Calculated properties

In₂NbVO₈ (I4̄) by PBEsol (remark: doubtful: the cell and its end members may not have kept one structure) => energy of mixing from InVO4 and InNbO4 in the I41/a structure -2.240 meV/atom
SrPb₂F₆ (Immm), Vac_F⁰ center (10-fold site), pure-element reservoirs, 36-atom supercell by HSE06 => formation energy 5.57 eV
ZrTaMo₂S₈ (P6̄m2) by GFN1-xTB (tight binding) (remark: doubtful: it relaxed to a cell whose proportions differ from the given one's by over 8%) => density of states within about 0.4 eV of the Fermi level 0.305 states/eV per atom
CuAl2-type AgIn₂, (1 0 0) surface, slab thickness = 6.8 Å by r2SCAN => mean distance to the nearest neighbour 2.892 Å, distance between the film's outermost nuclei 5.574 Å, shortest distance between two atoms 2.829 Å
MgY₂CoC (P4/mmm), Pd_Co center, x_Pd = 25% by HISS => density of states within about 0.4 eV of the Fermi level 0.421 states/eV per atom
HfMo2Ti2S5Se5 (Cm) by HSE06 => magnetic moment 0.26 μB per atom
In₂AlN₂As (Imm2), (1 0 0) surface, slab thickness = 9.2 Å by r²SCAN+SOC => electron affinity 4.51 eV
ScTaAl4 (F-43m), La substituting for Sc, 1 in 4 by HSE03 => density of states within about 0.4 eV of the Fermi level 0.246 states/eV per atom